First-principles data

low-density amorphous InGaZnO4 (5.24 g/cm³), O atom (neighbours Zn at 1.89 Å (which has 4 O), Zn at 1.99 Å (4 O), In at 2.08 Å (5 O)), defect-free quenched configuration #6, spectral broadening 1 eV, measured ZnO peak used as the energy calibration standard by r2SCAN with a full core hole (remark: such values missed their lab check; a learned potential made the glass) => onset of the O K-edge absorption (where the cross-section reaches 0.25 Mb) 531.17 eV, centroid of the O K-edge absorption (over 528 to 548 eV) 538.50 eV, peak energy of the O K-edge absorption (1st of 2 peaks) 533.7 eV, peak energy of the O K-edge absorption (2nd of 2 peaks) 541.3 eV
amorphous GaZnO_x (Ga/Zn = 2/1), O atom (neighbours Ga at 1.83 Å (which has 4 O), Ga at 1.84 Å (4 O), Zn at 2.02 Å (4 O)), defect-free quenched configuration #7, spectral broadening 1 eV, measured ZnO peak used as the energy calibration standard by r2SCAN with a full core hole (remark: such values missed their lab check; a learned potential made the glass) => onset of the O K-edge absorption (where the cross-section reaches 0.25 Mb) 532.75 eV, centroid of the O K-edge absorption (over 528 to 548 eV) 538.63 eV, peak energy of the O K-edge absorption (the only peak) 535.8 eV
amorphous GaZnO_x (Ga/Zn = 1/1), O atom (neighbours Ga at 1.83 Å (which has 4 O), Ga at 1.84 Å (4 O), Zn at 1.95 Å (4 O), Zn at 2.33 Å (5 O)), defect-free quenched configuration #6, spectral broadening 1 eV, measured ZnO peak used as the energy calibration standard by r2SCAN with a full core hole (remark: such values missed their lab check; a learned potential made the glass) => onset of the O K-edge absorption (where the cross-section reaches 0.25 Mb) 533.07 eV, centroid of the O K-edge absorption (over 528 to 548 eV) 539.08 eV, peak energy of the O K-edge absorption (1st of 3 peaks) 534.8 eV, peak energy of the O K-edge absorption (2nd of 3 peaks) 537.2 eV, peak energy of the O K-edge absorption (3rd of 3 peaks) 542.4 eV
amorphous Ga-Zn oxide (Ga:Zn = 1:2), O atom (neighbours Ga at 1.81 Å (which has 4 O), Zn at 1.91 Å (4 O), Zn at 1.93 Å (4 O); 3.76 Å from the defect) at an O vacancy (charge 0; the missing O was bonded to 2 Ga and 1 Zn; nearest metals Ga at 1.6 Å, Ga at 1.6 Å, Zn at 2.9 Å, Zn at 3.4 Å and Zn at 3.4 Å), 1 eV broadening, energy scale calibrated to ZnO's measured peak by r2SCAN with half a core hole (remark: such values missed their lab check; a learned potential made the glass; includes a lasting rearrangement of the glass) => onset of the O K-edge absorption (where the cross-section reaches 0.25 Mb) 532.40 eV, centroid of the O K-edge absorption (over 528 to 548 eV) 539.04 eV, peak energy of the O K-edge absorption (1st of 2 peaks) 535.8 eV, peak energy of the O K-edge absorption (2nd of 2 peaks) 547.1 eV
amorphous In-Ga-Zn oxide (In:Ga:Zn = 3:1:2), O atom (neighbours Zn at 1.95 Å (which has 4 O), Zn at 2.14 Å (4 O), In at 2.16 Å (5 O), In at 2.25 Å (5 O); 2.63 Å from the defect) at an O vacancy (charge 0; the missing O was bonded to 1 In and 3 Zn; nearest metals In at 1.7 Å, Zn at 2.0 Å, Zn at 2.3 Å, Zn at 2.5 Å and Zn at 3.4 Å), 1 eV broadening, energy scale calibrated to ZnO's measured peak by LAK with a full core hole on r2SCAN geometries (remark: such values missed their lab check; a learned potential made the glass; it may ionize in a larger cell) => onset of the O K-edge absorption (where the cross-section reaches 0.25 Mb) 530.89 eV, centroid of the O K-edge absorption (over 528 to 548 eV) 538.33 eV, peak energy of the O K-edge absorption (1st of 3 peaks) 533.4 eV, peak energy of the O K-edge absorption (2nd of 3 peaks) 535.6 eV, peak energy of the O K-edge absorption (3rd of 3 peaks) 538.7 eV
amorphous InZnO_x (In/Zn = 1/1), O atom (neighbours Zn at 1.98 Å (which has 4 O), Zn at 2.00 Å (4 O), In at 2.10 Å (4 O), In at 2.39 Å (6 O)), defect-free quenched configuration #6, spectral broadening 1 eV, measured ZnO peak used as the energy calibration standard by LAK with a full core hole on r2SCAN geometries (remark: such values missed their lab check; a learned potential made the glass) => onset of the O K-edge absorption (where the cross-section reaches 0.25 Mb) 531.64 eV, centroid of the O K-edge absorption (over 528 to 548 eV) 538.44 eV, peak energy of the O K-edge absorption (1st of 3 peaks) 533.7 eV, peak energy of the O K-edge absorption (2nd of 3 peaks) 538.3 eV, peak energy of the O K-edge absorption (3rd of 3 peaks) 547.0 eV
amorphous In-Ga-Zn oxide (In:Ga:Zn = 1:4:1), O atom (neighbours Ga at 1.84 Å (which has 4 O), Ga at 1.84 Å (4 O), Zn at 1.96 Å (5 O)), defect-free, quenched sample 6, rearranged to a lower form, 1 eV broadening, energy scale calibrated to ZnO's measured peak by r2SCAN with half a core hole (remark: such values missed their lab check; a learned potential made the glass) => onset of the O K-edge absorption (where the cross-section reaches 0.25 Mb) 533.00 eV, centroid of the O K-edge absorption (over 528 to 548 eV) 539.25 eV, peak energy of the O K-edge absorption (1st of 3 peaks) 535.6 eV, peak energy of the O K-edge absorption (2nd of 3 peaks) 537.3 eV, peak energy of the O K-edge absorption (3rd of 3 peaks) 545.5 eV
amorphous In-Ga oxide (In:Ga = 1:5), O atom (neighbours Ga at 1.85 Å (which has 4 O), Ga at 1.91 Å (5 O), Ga at 1.97 Å (4 O)), defect-free, quenched sample 2, 1 eV broadening, energy scale calibrated to ZnO's measured peak by r2SCAN with half a core hole (remark: such values missed their lab check; a learned potential made the glass) => onset of the O K-edge absorption (where the cross-section reaches 0.25 Mb) 532.79 eV, centroid of the O K-edge absorption (over 528 to 548 eV) 539.05 eV, peak energy of the O K-edge absorption (1st of 3 peaks) 535.6 eV, peak energy of the O K-edge absorption (2nd of 3 peaks) 544.4 eV, peak energy of the O K-edge absorption (3rd of 3 peaks) 547.2 eV
amorphous In-Ga oxide (In:Ga = 1:2), O atom (neighbours Ga at 1.83 Å (which has 4 O), In at 2.08 Å (5 O), In at 2.20 Å (6 O)), defect-free, quenched sample 3, 1 eV broadening, energy scale calibrated to ZnO's measured peak by r2SCAN with half a core hole (remark: such values missed their lab check; a learned potential made the glass) => onset of the O K-edge absorption (where the cross-section reaches 0.25 Mb) 531.83 eV, centroid of the O K-edge absorption (over 528 to 548 eV) 538.63 eV, peak energy of the O K-edge absorption (1st of 2 peaks) 535.0 eV, peak energy of the O K-edge absorption (2nd of 2 peaks) 537.8 eV
amorphous InZnO_x (In/Zn = 1/2), O atom (neighbours Zn at 1.96 Å (which has 4 O), Zn at 2.01 Å (4 O), In at 2.12 Å (5 O), Zn at 2.28 Å (4 O)), defect-free quenched configuration #6, spectral broadening 1 eV, measured ZnO peak used as the energy calibration standard by r2SCAN with half a core hole (remark: such values missed their lab check; a learned potential made the glass) => onset of the O K-edge absorption (where the cross-section reaches 0.25 Mb) 531.76 eV, centroid of the O K-edge absorption (over 528 to 548 eV) 538.31 eV, peak energy of the O K-edge absorption (the only peak) 536.7 eV
amorphous Ga2O3 (a-Ga2O3), mean spectrum of 8 random O atoms, defect-free quenched configuration #5, spectral broadening 1 eV, measured ZnO peak used as the energy calibration standard by r2SCAN with a full core hole (remark: such values missed their lab check; a learned potential made the glass) => onset of the O K-edge absorption (where the cross-section reaches 0.25 Mb) 532.52 eV, centroid of the O K-edge absorption (over 528 to 548 eV) 538.99 eV, peak energy of the O K-edge absorption (1st of 2 peaks) 534.6 eV, peak energy of the O K-edge absorption (2nd of 2 peaks) 539.8 eV
amorphous GaZnO_x (Ga/Zn = 1/5), O atom (neighbours Zn at 1.93 Å (which has 4 O), Zn at 1.94 Å (4 O), Zn at 1.96 Å (4 O), Zn at 2.06 Å (5 O); 3.55 Å from the defect) at an O vacancy (charge 0; the missing O was bonded to 4 Zn; nearest metals Zn at 1.5 Å, Zn at 1.6 Å, Zn at 2.3 Å, Zn at 2.4 Å and Zn at 3.6 Å), smeared by 1 eV, energy axis anchored to the peak position measured for ZnO by LAK with a full core hole on r2SCAN geometries (remark: such values missed their lab check; a learned potential made the glass) => onset of the O K-edge absorption (where the cross-section reaches 0.25 Mb) 531.87 eV, centroid of the O K-edge absorption (over 528 to 548 eV) 538.75 eV, peak energy of the O K-edge absorption (1st of 4 peaks) 534.7 eV, peak energy of the O K-edge absorption (2nd of 4 peaks) 536.8 eV, peak energy of the O K-edge absorption (3rd of 4 peaks) 538.4 eV, peak energy of the O K-edge absorption (4th of 4 peaks) 544.6 eV
amorphous mixed oxide of indium, gallium and zinc in the atomic proportions 1:2:1, O atom (neighbours Ga at 1.83 Å (which has 4 O), Ga at 1.95 Å (6 O), Zn at 1.98 Å (5 O)), defect-free quenched configuration #8, spectral broadening 1 eV, measured ZnO peak used as the energy calibration standard by r2SCAN with half a core hole (remark: such values missed their lab check; a learned potential made the glass) => onset of the O K-edge absorption (where the cross-section reaches 0.25 Mb) 531.85 eV, centroid of the O K-edge absorption (over 528 to 548 eV) 539.31 eV, peak energy of the O K-edge absorption (1st of 3 peaks) 535.1 eV, peak energy of the O K-edge absorption (2nd of 3 peaks) 541.0 eV, peak energy of the O K-edge absorption (3rd of 3 peaks) 547.0 eV
amorphous Ga-Zn oxide (Ga:Zn = 5:1), O atom (neighbours Ga at 1.89 Å (which has 4 O), Ga at 1.93 Å (4 O), Ga at 1.94 Å (4 O); 2.22 Å from the defect) at an O vacancy (charge +2; the missing O was bonded to 3 Ga; nearest metals Ga at 2.2 Å, Ga at 2.3 Å, Ga at 2.4 Å, Ga at 2.9 Å and Ga at 3.3 Å), 1 eV broadening, energy scale calibrated to ZnO's measured peak by r2SCAN with half a core hole (remark: such values missed their lab check; a learned potential made the glass) => onset of the O K-edge absorption (where the cross-section reaches 0.25 Mb) 532.98 eV, centroid of the O K-edge absorption (over 528 to 548 eV) 538.80 eV, peak energy of the O K-edge absorption (1st of 3 peaks) 535.2 eV, peak energy of the O K-edge absorption (2nd of 3 peaks) 537.5 eV, peak energy of the O K-edge absorption (3rd of 3 peaks) 543.9 eV
amorphous In-Ga-Zn oxide (In:Ga:Zn = 1:1:2), O atom (neighbours Ga at 1.86 Å (which has 4 O), Zn at 1.97 Å (4 O), In at 2.15 Å (5 O), Zn at 2.31 Å (5 O)), defect-free, quenched sample 5, 1 eV broadening, energy scale calibrated to ZnO's measured peak by LAK with a full core hole on r2SCAN geometries (remark: such values missed their lab check; a learned potential made the glass) => onset of the O K-edge absorption (where the cross-section reaches 0.25 Mb) 532.16 eV, centroid of the O K-edge absorption (over 528 to 548 eV) 538.54 eV, peak energy of the O K-edge absorption (1st of 2 peaks) 534.2 eV, peak energy of the O K-edge absorption (2nd of 2 peaks) 537.1 eV
amorphous In-Ga-Zn oxide (In:Ga:Zn = 4:1:1), hydroxyl's O at interstitial H (charge +1) by LAK with a full core hole on r2SCAN geometries (remark: such values missed their lab check; a learned potential made the glass; some sites aren't minima in HSE06; some sites include a lasting rearrangement of the glass) => onset of the O K-edge absorption (where the cross-section reaches 0.25 Mb, with 1 eV broadening, calibrated to ZnO's measured peak, mean over 30 sites) 533.31 eV, onset of the O K-edge absorption (where the cross-section reaches 0.25 Mb, with 1 eV broadening, calibrated to ZnO's measured peak, lowest of 30 sites) 532.49 eV, onset of the O K-edge absorption (where the cross-section reaches 0.25 Mb, with 1 eV broadening, calibrated to ZnO's measured peak, highest of 30 sites) 533.97 eV, scatter (1σ) of the onset of the O K-edge absorption (over 30 sites) 0.33 eV, onset of the O K-edge absorption (where the cross-section reaches 0.25 Mb, with 1 eV broadening, calibrated to ZnO's measured peak, mean over the 4 sites where it's bonded to 2 In) 533.08 eV, onset of the O K-edge absorption (where the cross-section reaches 0.25 Mb, with 1 eV broadening, calibrated to ZnO's measured peak, mean over the 4 sites where it's bonded to 2 In and 1 Ga) 533.50 eV